Computed values

| Compound | Space group | System | Method | Remark | Isotropic ¹³C hyperfine coupling constant [MHz] | ¹³C anisotropic hyperfine parameter b (A∥ = a + 2b) [MHz] |
|---|---|---|---|---|---|---|
| 4H-SiC | P63mc | N on C's site next to a vacancy of Si, 4H polytype, charge -2, spin 1/2, on the hexagonal site of C and the quasi-cubic site of Si, about C1 symmetry, nucleus: C with 4 Si at 1.87 to 1.90 Å, 2.91 Å from the atom with the most spin | r2SCAN on HSE06 geometries | in a test radical the isotropic part was over 25% off the all-electron value | 18.9 | 4.35 |